At the r2SCAN level, CsKMg2As2 (P4mm) shows an incompressibility of 21 GPa.